We ran PBEsol on the (11-20) face of NiAs-type chromium monotelluride (6.1 Å thick) and found that its DOS near E<sub>F</sub> (about ±0.4 eV) is 0.606 states/eV per atom, its spin polarisation in the vicinity of the Fermi level is 31.15 % and its max. atomic spin moment m<sub>s</sub> is 3.345 μ_B.

When Ge18SnC5 (P31m) is calculated with LAK, the DOS near E<sub>F</sub> (about ±0.4 eV) is 0.101 states/eV per atom.

When ordered W<sub>0.125</sub>Mo<sub>0.875</sub>N (Cm) is calculated with LDA, the DOS near E<sub>F</sub> (about ±0.4 eV) is 0.403 states/eV per atom.

We ran PBE on ZrTaIr2Si2 (Pmn21) and found that its DOS near E<sub>F</sub> (about ±0.4 eV) is 0.484 states/eV per atom.

We ran r2SCAN on BC8 tin and found that its DOS near E<sub>F</sub> (about ±0.4 eV) is 0.240 states/eV per atom.

We ran PBEsol on platinum-site nickel (Ni<sub>Pt</sub>) (site 4 of 4) in ordered Zr<sub>0.75</sub>Ti<sub>0.25</sub>PtSi (Pm) (1 in every 8 substituted) (remark: doubtful: the average over energy may be far from the value at the Fermi level itself, and can even change the other way) and found that its DOS near E<sub>F</sub> (about ±0.4 eV) is 0.357 states/eV per atom.

We ran TPSS on neutral interstitial nitrogen (N<sub>i</sub>) in hexagonal close-packed palladium (36-site supercell) (remark: doubtful) and found that its DOS near E<sub>F</sub> (about ±0.4 eV) is 1.460 states/eV per atom.

We ran PBE+D3(BJ) on a neutral Sn-on-C antisite (next to 3 Si and 1 Sn) in GeSi2C2Sn (P3m1) (24-atom cell) and found that its DOS near E<sub>F</sub> (about ±0.4 eV) is 0.113 states/eV per atom.